| compound | space group | case | theory | remark | result |
|---|---|---|---|---|---|
| LiCu2Cd | P63/mmc | (10-10) surface, 7.3 Å film | GGA-PBEsol | - | density of states within about 0.2 eV of the Fermi level 0.381 states/eV per atom |
| FePI | Pmn21, No. 31 | - | GGA-PBEsol | - | calculated widest gap near the Fermi level 0.338 eV; calculated gap between filled and empty levels 0.338 eV |
| GeSi2 | C2/m, No. 12 | - | HSE06@PBE | - | calculated band gap 1.12 eV |
| IrPtO4 | P-3m1, No. 164 | neutral V_O (next to 3 Ir), 24-atom cell, from the pure elements | SevenNet-0 (machine-learned potential) | doubtful: it includes the strain energy of another functional's geometry | formation energy 3.23 eV |
| ordered Ge0.75Si0.25 | P63mc, No. 186 | (10-10) facet, 7.0 Å film, hydrogen-capped | HSE06@PBE | - | electron affinity 3.28 eV |
| TiVC2 | P4/mmm | - | r²SCAN | - | elastic constant C13 136.9 GPa; elastic constant C33 600.1 GPa; elastic constant C44 202.0 GPa; Poisson's ratio (Hill average) 0.206; longitudinal speed of sound in a polycrystal 10.32 km/s; transverse speed of sound in a polycrystal 6.279 km/s |
| cubic dimagnesium germanide | - | neutral Ge_Mg, 24-atom cell | PBE+D3(BJ) | - | calculated gap between filled and empty levels 0.000 eV |
| NaAgCl2 | P4/mmm, No. 123 | (110) facet, 11.0 Å film | GGA-PBE | - | electron affinity 3.54 eV |
| FeIn2S4 | I41/amd | P substituting for S, 1 in 16 | LDA | - | density of states within about 0.4 eV of the Fermi level 0.452 states/eV per atom; spin polarisation near the Fermi level -54.10 %; net spin moment of the cell 16.32 μB; largest spin moment on one atom 3.204 μB |
| ThRhAl | P-62m, No. 189 | - | r²SCAN | - | formation energy -0.95 eV/atom |
| Ti2CSn MAX phase | - | vanadium on the Ti site, under +1.6% of biaxial strain in the (0001) plane (on the ordered crystal's own axes), 1 in 16 | GGA-PBEsol | doubtful | substitution energy 0.92 eV |
| MnRh | Pm-3m | (110) surface, 8.4 Å film | LDA | - | density of states within about 0.2 eV of the Fermi level 1.153 states/eV per atom; spin polarisation near the Fermi level 27.33 %; largest spin moment on one atom 3.460 μB |